- Ag substituting for Al at the (112)[1-10] symmetric tilt grain boundary in θ-CuAl2, substituting for Al 1.1 Å from the boundary plane, one solute atom per 0.83 nm²: r²SCAN (remark: not checked against measurements) E_seg vs. substitutional solute in bulk CuAl₂ (E_seg < 0: segregation favored) -0.48 eV